{"formula": "Th-Al compound Th2Al", "sg": "I4/mcm, No. 140", "case": "(101) facet, t_film = 13.5 Å", "xc": "r2SCAN", "surface formation energy [J/m^2]": 1.3}
{"formula": "Ti5Te2Se2", "sg": "C2/m, No. 12", "xc": "PBEsol", "cell volume per atom [Å3/atom]": 19}
{"formula": "FeMoSi2 (iron molybdenum silicide)", "sg": "P2_1, No. 4", "case": "(001) facet, t_film = 14.0 Å", "xc": "PBE", "net magnetic moment μ [Bohr magnetons per atom]": 0.3}
{"formula": "W2Mo2S7Te", "sg": "P3m1", "case": "As substituting for S (site 5 of 7), 1 in 21", "xc": "PBEsol", "remark": "doubtful: it includes the strain energy of another functional's geometry", "substitutional energy [eV]": 2.1}